First-principles data

TiSn$_2$GeO$_8$ [P$\bar{1}$] was studied in GGA-PBE (remark: doubtful: it includes the strain energy of another functional's geometry), where its energy of mixing from Sn3GeO8 and Ti3GeO8 in the C2/m structure equals 11.36 meV/atom.